Mn2PdAu3 in Cmmm / DFT (r2SCAN) / cell parameter a 4.041 angstrom / cell length b 12.33 angstrom / c 3.928 angstrom
Rb2K2AuBr2Cl in P2/m / DFT (LDA) / Hill shear modulus 8.65 GPa / Hill Young's modulus E<sub>H</sub> 22.90 GPa / energy relative to the composition-weighted average of Rb<sub>4</sub>AuBr<sub>2</sub>Cl and K<sub>4</sub>AuBr<sub>2</sub>Cl in their P2/m forms 5.634 meV per atom / Poisson's ratio ν<sub>H</sub> in the Hill approximation 0.324 / polycrystalline longitudinal elastic wave velocity v<sub>l</sub> 2.901 km s⁻¹ / shear sound speed (polycrystalline) 1.482 km s⁻¹